{"compound": "CdZnLi2As2", "space_group": "P-4m2, No. 115", "method": "HSE06 hybrid DFT", "remark": "doubtful: it includes the strain energy of another functional's geometry", "mixing energy relative to LiCdAs and LiZnAs in the F-43m structure [meV atom⁻¹]": 6.855}
{"compound": "HgAs2O6", "space_group": "P-31m, No. 162", "method": "DFT (PBEsol)", "computed E_gap [eV]": 0.74}
{"compound": "Sr3SeTe2", "space_group": "P-6m2, No. 187", "system": "V_Sr[0] center (next to 6 Te), 24-site supercell", "method": "DFT (PBEsol)", "remark": "doubtful: the moment doesn't fit the electron count, so bands are partly filled on this k-mesh", "computed largest energy gap near the Fermi level [eV]": 1.757, "computed HOMO-LUMO energy gap ΔEHL [eV]": 0.000}
{"compound": "rutile (titanium dioxide)", "system": "(001) slab, film 5.9 angstroms in thickness", "method": "PET-OMat-S (machine-learned potential)", "surface energy per unit area [J/m^2]": 0.88, "experimental value": "TiO2 (rutile, P42/mnm): mean surface energy = 2.2 J/m² (anhydrous surface)"}
{"compound": "WNbSSe3", "space_group": "P3m1, No. 156", "system": "S_i[0] center, 24-site supercell", "method": "PBE+D3(BJ)", "electronic density of states near the Fermi level (within about 0.4 eV) [states/eV per atom]": 0.297}
{"compound": "SiS2-type beryllium bromide", "system": "Cl_Br center, sublattice concentration 1/20", "method": "PBE+D3(BJ)", "computed largest energy gap near the Fermi level [eV]": 5.345, "computed HOMO-LUMO energy gap ΔEHL [eV]": 5.345}
{"compound": "aluminum niobate", "space_group": "Cmmm, No. 65", "system": "V_Al[0] center, 24-atom supercell at +2% (001) epitaxial strain ({001} in tetragonal indexing), pure-element chemical potentials", "method": "DFT (PBE)", "E_f [eV]": 11.48}
{"compound": "MnBa2O3", "space_group": "C2/c, No. 15", "system": "(001) slab, film 12.7 angstroms in thickness", "method": "DFT (PBE)", "remark": "not the ground state", "E_vac − E_CBM [eV]": 1.61}
{"compound": "NiCo3Pd2O6", "space_group": "C2/m, No. 12", "system": "(100) slab, film 14.2 angstroms in thickness", "method": "DFT (PBE)", "mean NN distance [Å]": 1.893, "vertical distance between the film's topmost and bottommost nuclei [Å]": 12.88, "minimum distance between any two atoms [Å]": 1.839}
{"compound": "PdPtSi2", "space_group": "Pmc21, No. 26", "system": "(010) slab, film 5.9 angstroms in thickness", "method": "DFT-LDA", "surface energy per unit area [J/m^2]": 2.32}
{"compound": "Ru4NbTaTi2", "space_group": "R-3m, No. 166", "method": "DFT (PBEsol)", "electronic density of states near the Fermi level (within about 0.4 eV) [states/eV per atom]": 1.071}
{"compound": "In2SrSbP", "space_group": "P63mc, No. 186", "system": "(11-20) slab, film 4.4 angstroms in thickness", "method": "DFT (PBEsol)", "E_vac − E_CBM [eV]": 3.26}
{"compound": "Al2NiRu", "space_group": "P4/mmm, No. 123", "system": "(110) slab, film 8.5 angstroms in thickness", "method": "DFT (PBE)", "surface energy per unit area [J/m^2]": 1.92}
{"compound": "Heusler AlFe2V", "system": "(110) slab, film 4.0 angstroms in thickness", "method": "PET-OMat-S (machine-learned potential)", "surface energy per unit area [J/m^2]": 2.58}
{"compound": "half-Heusler SnAuSc", "space_group": "F-43m, No. 216", "system": "(110) slab, film 6.9 angstroms in thickness", "method": "DFT-LDA", "remark": "doubtful: it includes the strain energy of another functional's geometry", "surface energy per unit area [J/m^2]": 1.69}
{"compound": "monazite-type bismuth arsenate", "system": "H_i[0] center, 24-atom cell, chemical potentials of the pure elements", "method": "DFT (PBE)", "remark": "doubtful: it includes the strain energy of another functional's geometry", "E_f [eV]": 0.80}
{"compound": "PbCdSSe", "space_group": "R3m", "method": "AM05", "computed Eg^dir [eV]": 1.278}
{"compound": "AgLaO2", "space_group": "R-3m, No. 166", "method": "DFT-LDA", "computed largest energy gap near the Fermi level [eV]": 2.767, "computed HOMO-LUMO energy gap ΔEHL [eV]": 2.767}
{"compound": "SnGeO4", "space_group": "Cmmm, No. 65", "system": "(010) slab, film 9.8 angstroms in thickness", "method": "DFT (PBEsol)", "E_vac − E_CBM [eV]": 6.25}
{"compound": "hafnium oxide", "space_group": "Pbca, No. 61", "system": "(001) slab, film 5.1 angstroms in thickness", "method": "PBE0@PBE", "E_vac − E_CBM [eV]": 3.16, "experimental value": "HfO2 (phase not stated): electron affinity = 2.5 eV"}
{"compound": "chromium vanadate-III", "system": "(110) slab, film 13.8 angstroms in thickness", "method": "DFT (PBE)", "net spin moment [Bohr magnetons per atom]": 0.50}
{"compound": "AlCu", "space_group": "P4/mmm", "system": "(110) surface, 6.0 Å film", "method": "DFT (PBEsol)", "mean NN distance [Å]": 2.533, "vertical distance between the film's topmost and bottommost nuclei [Å]": 4.157, "minimum distance between any two atoms [Å]": 2.397}
{"compound": "SnZnCdO4", "space_group": "Pmc21, No. 26", "method": "MACE-MPA-0+D3(BJ) (machine-learned potential)", "remark": "doubtful: it relaxed to a cell whose proportions differ from the given one's by over 8%", "atomic volume [Å^3/atom]": 12.1}
{"compound": "matlockite (PbFCl)", "system": "(100) slab, film 10.0 angstroms in thickness", "method": "SevenNet-0 (machine-learned potential)", "surface energy per unit area [J/m^2]": 0.27}
{"compound": "LuLi2Cl5", "space_group": "I4/m, No. 87", "method": "DFT-LDA", "atomic volume [Å^3/atom]": 21.4}
{"compound": "Pb3SnSe2Te2", "space_group": "I4/mmm, No. 139", "method": "DFT-LDA", "remark": "doubtful: the cell and its end members may not have kept one structure", "mixing energy relative to Pb2SeTe and Sn2SeTe in the P4/mmm structure [meV atom⁻¹]": -2.777}
{"compound": "strontium plumbate", "space_group": "Imma, No. 74", "method": "DFT (PBEsol)", "average electron effective mass [m_e]": 0.42}
{"compound": "GeSiO4", "space_group": "Cmmm, No. 65", "system": "(010) slab, film 12.3 angstroms in thickness", "method": "PBE+D3", "ionisation energy [eV]": 7.74}
{"compound": "Pd4GeSi", "space_group": "P-6, No. 174", "system": "V_Ge[0] center (9-fold site), 36-atom cell, chemical potentials of the pure elements", "method": "DFT (PBEsol)", "E_f [eV]": 2.45}
{"compound": "MoSSe", "space_group": "P63mc, No. 186", "system": "2D form, 1-layer-thick film", "method": "PBE+D3(BJ)", "energy of cleavage [J/m^2]": 0.56}
{"compound": "TiCo2Al", "space_group": "P4/mmm", "system": "(110) surface, 6.2 Å film", "method": "DFT (PBE)", "electronic density of states near the Fermi level (within about 0.2 eV) [states/eV per atom]": 0.635, "maximum local spin moment [μ_B]": 0.000}
{"compound": "SnZrTe4", "space_group": "P2/m, No. 10", "system": "2D form, 1-layer-thick film", "method": "DFT-LDA", "electronic density of states near the Fermi level (within about 0.2 eV) [states/eV per atom]": 0.367}